Calculated properties

According to r2SCAN on HSE06 geometries, Al on Sn's site next to Sb on Sn's site in rutile SnO2 in P42/mnm (charge +1, spin 1/2, about C1 symmetry, nucleus: Sb with 6 O at 1.99 to 2.02 Å, part of the defect, 4.14 Å from the atom with the most spin) (remark: the isotropic part lacks core polarization; in a test radical the isotropic part was over 25% off the all-electron value) has an isotropic part of the ¹²¹Sb hyperfine tensor of -10.1 MHz and an axial hyperfine parameter b of ¹²¹Sb (A∥ = A_iso + 2b) of 0.27 MHz.
At the r2SCAN on HSE06 geometries level, Sb_{Y} in bixbyite yttria (charge +1, spin 1/2, on the Y site with 6 O at a mean 2.28 Å, about C3 symmetry, nucleus: Sb with 6 O at 2.12 to 2.22 Å, part of the defect and with the most spin) (remark: this charge is never the stable one; the isotropic part lacks core polarization; in a test radical the isotropic part was over 25% off the all-electron value) shows an isotropic part of the ¹²¹Sb hyperfine tensor of 15531 MHz and an axial hyperfine parameter b of ¹²¹Sb (A∥ = A_iso + 2b) of 23.2 MHz.